At the r2SCAN+D3(BJ) level, GeBiTe3 (P-31m) (remark: doubtful) shows an average electron effective mass of 0.19 m_e.

According to HSE06+BSE, an atomically thin sheet of Mg2SeI2 (P-3m1, trigonal) (2-layer stack) has an exciton binding energy (lowest direct state) of 0.439 eV and an energy of the lowest optically active exciton of 3.410 eV.

At the GGA-PBEsol level, a Ga(Zn) center (4-fold site) in ordered BaMg0.5Zn1.5Si2 (P-4m2, tetragonal) (on 1 of 12 sublattice sites) shows an electronic DOS in a window of about ±0.4 eV centered on the Fermi energy of 0.236 states/eV per atom.

According to rVV10, a Br(S) center (site 1 of 4) in Bi5SbS4Te5 (P3m1, trigonal) (on 1 of 12 sublattice sites) has a cell parameter a of 4.324 Å, a unit-cell parameter c of 29.56 Å, a mean distance between the dopant and its 3 nearest neighbours of 3.145 Å and a relative change in volume per atom of 1.480 %.

At the r2SCAN meta-GGA level, the (110) surface of TiW8 (I4/mmm) (13.4 Å film) shows an electronic DOS in a window of about ±0.2 eV centered on the Fermi energy of 0.440 states/eV per atom.

According to DFT-LDA, the (110) face of lead tin selenide (Pb3SnSe4) (P4/mmm, tetragonal) (d_slab = 12.1 Å) has an ionization potential of 4.51 eV.

According to GGA-PBEsol, intermetallic MnFe2Al (I4/mmm, tetragonal) has a largest local spin magnetic moment μ_spin of 2.139 μ_B.

At the HSE03 level, an Ag(i)⁰ center in lanthanum nickel silver silicide (La2Ni3AgSi4) (P-4m2, tetragonal) (30 atoms per supercell) shows an electronic DOS in a window of about ±0.4 eV centered on the Fermi energy of 0.342 states/eV per atom.